Simulation summary

formula  symmetry  case  theory  result
Al1 Na2 Ni1 O4  C2/m, no. 12  double counting: following, kelvin: 600  PBEsol+DMFT at 600 K  magnetic ions' share of the states at the poorer edge of that gap 0.0 %
Fe1 Mn1 Rb1 S3  C2/m, no. 12  -  DFT-r2SCAN  volume 25.0 Å³ per atom